Calculated properties

## tantalum metal (No. 229), biaxial tension, εxx = εyy, σzz = 0, z ⊥ (111)
DFT (r2SCAN) results
remark: past the first instability in r2SCAN
in-plane Cauchy stress (σ1 + σ2)/2 under 8% biaxial strain: 16.6 GPa
in-plane Cauchy stress (σ1 + σ2)/2 under 10% biaxial strain: 20.8 GPa
in-plane Cauchy stress (σ1 + σ2)/2 under 12% biaxial strain: 25.0 GPa
in-plane Cauchy stress (σ1 + σ2)/2 under 14% biaxial strain: 28.4 GPa
in-plane Cauchy stress (σ1 + σ2)/2 under 16% biaxial strain: 31.0 GPa
in-plane Cauchy stress (σ1 + σ2)/2 under 18% biaxial strain: 32.9 GPa

## clean (10-10) facet of wurtzite-phase ZnO, reaction MoO2Cl* → MoO2* + Cl* (further dissociation; following MoO2Cl2 → MoO2Cl* + Cl*; the grafted Mo is bonded to two O of the surface), lateral cell area of 1.34 nm²
HSE06-D3(BJ)//r²SCAN+rVV10 results
remark: not checked against measurements
ΔrE: 0.10 eV
ΔEr (product at best site found): -0.65 eV